{"formula": "SnPt3Se8", "sg": "C2/m, monoclinic", "xc": "DFT-HSE06", "theoretical band gap E_g [eV]": 0.63}
{"formula": "VAl4", "sg": "Im-3m", "xc": "DFT-r2SCAN", "remark": "doubtful", "average DOS within approximately ±0.2 eV of the Fermi level [states/eV per atom]": 0.560}
{"formula": "CrCu4Rh2Pd", "sg": "P-4m2", "xc": "DFT-r2SCAN", "average DOS within approximately ±0.2 eV of the Fermi level [states/eV per atom]": 0.631, "electron spin polarization in an energy window around E_F [%]": 35.01, "maximum site-projected spin moment [Bohr magnetons]": 2.785}
{"formula": "Pd2Ge", "sg": "P63/mmc", "xc": "DFT (LDA)", "average DOS within approximately ±0.2 eV of the Fermi level [states/eV per atom]": 0.554}
{"formula": "Si2S3Se", "sg": "Fmm2, orthorhombic", "case": "at 12 gigapascals", "xc": "r²SCAN+D3(BJ)", "lattice parameter a [Å]": 5.798, "unit-cell edge length b [Å]": 9.191, "unit-cell parameter c [Å]": 6.935, "ρ [g/cc]": 4.157, "⟨d_NN⟩ [Å]": 2.288, "average of the 10 shortest interatomic distances from the Si site [Å]": 2.646}
{"formula": "Rb6O2ClBr", "sg": "Cmmm, orthorhombic", "xc": "DFT-PBEsol", "cell volume per atom [Å³/atom]": 31.3}
{"formula": "Fe3Al2Ga", "sg": "P-3m1", "xc": "HSE12s", "net magnetization [μB per atom]": 1.20}
{"formula": "Yb4P2O", "sg": "I4/mmm, tetragonal", "xc": "DFT-PBEsol", "polycrystalline shear wave velocity [km/s]": 2.434, "elastic-constant Debye temperature T_D [K]": 295.2}